When PtSi64 in R-3m is calculated with r2SCAN shifted to the HSE06 gap, the n(E ⊥ c) at 589 nm is 3.99 and the nc(589 nm) is 3.88. We ran r2SCAN+rVV10 shifted to the HSE06 gap on Na2CuNbS4 in P-42m and found that its n(E ⊥ c) at 589 nm is 1.98 and its nc(589 nm) is 2.22. When C16H10BrF3N2O in P-1 is calculated with r2SCAN+rVV10 shifted to the HSE06 gap, the RI at 589 nm (vibration direction 17° from a) is 1.60, the refractive index at 589 nm in a direction 42° from the b axis is 1.73 and the refractive index at 589 nm in a direction 51° from the b axis is 1.88. When C10H18 in P21/c is calculated with r2SCAN+rVV10 shifted to the HSE06 gap, the nc(589 nm) is 1.59, the index of refraction along b at a wavelength of 589 nm is 1.63 and the RI (589 nm, ⊥ bc plane) is 1.69. When ZnCm2(SO4)2(TeO3)2 in P-1 is calculated with r2SCAN shifted to the HSE06 gap, the n (λ = 589 nm, E at 32° to c) is 1.80, the refractive index at 589 nm in a direction 57° from the b axis is 1.86 and the RI at 589 nm (vibration direction 22° from a) is 1.89. We ran r2SCAN shifted to the HSE06 gap on CsRh(SO₄)₂ in P-3, #147 and found that its n(E ⊥ c) at 589 nm is 1.79 and its nc(589 nm) is 1.78. We ran r2SCAN+rVV10 shifted to the HSE06 gap on the cesium gadolinium telluride CsGdTe₄ in P4/nbm, #125 and found that its n(E ⊥ c) at 589 nm is 4.36 and its nc(589 nm) is 2.57. When C10H6Br4Cl2CuN2 in C2/c is calculated with r2SCAN+rVV10 shifted to the HSE06 gap, the RI at 589 nm (vibration direction 14° from a) is 1.77, the index of refraction along b at a wavelength of 589 nm is 1.94 and the n (λ = 589 nm, E at 16° to c) is 1.96. We ran r2SCAN shifted to the HSE06 gap on Y₂PoO₂ in I4/mmm, #139 and found that its n(E ⊥ c) at 589 nm is 3.25 and its nc(589 nm) is 2.60. When CdZnAsI in R3m, #160 is calculated with r2SCAN+rVV10 shifted to the HSE06 gap, the n(E ⊥ c) at 589 nm is 3.12 and the nc(589 nm) is 2.90. When KNaSe3 in Cmc21 is calculated with r2SCAN+rVV10 shifted to the HSE06 gap, the n (E ∥ a, λ = 589 nm) is 3.52, the index of refraction along b at a wavelength of 589 nm is 2.21 and the nc(589 nm) is 2.81. When CoZrBr6 in C2/c is calculated with r2SCAN+U+rVV10 shifted to the HSE06 gap, the nc(589 nm) is 2.14, the index of refraction along b at a wavelength of 589 nm is 2.20 and the n (E ∥ a, λ = 589 nm) is 2.21. When ThP₂S₆ in P4₂/m, #84 is calculated with r2SCAN+rVV10 shifted to the HSE06 gap, the n(E ⊥ c) at 589 nm is 2.35 and the nc(589 nm) is 2.52. When Sc₂Si₉B₃₆C in Cm, #8 is calculated with r2SCAN shifted to the HSE06 gap, the n (λ = 589 nm, E at 27° to c) is 3.58, the index of refraction along b at a wavelength of 589 nm is 3.87 and the RI at 589 nm (vibration direction 42° from a) is 3.97. We ran r2SCAN shifted to the HSE06 gap on the strontium lanthanum tungsten oxide SrLa₂WO₇ in P2₁/c, #14 and found that its index of refraction along b at a wavelength of 589 nm is 2.13, its RI at 589 nm (vibration direction 51° from a) is 2.16 and its n (λ = 589 nm, E at 36° to c) is 2.18. We ran r2SCAN shifted to the HSE06 gap on the cesium silver calcium fluoride Cs₃AgCa₂F₉ in C2/m, #12 and found that its refractive index at 589 nm in a direction 11° from the b axis is 1.55, its n (λ = 589 nm, E at 36° to c) is 1.55 and its RI at 589 nm (vibration direction 36° from a) is 1.59.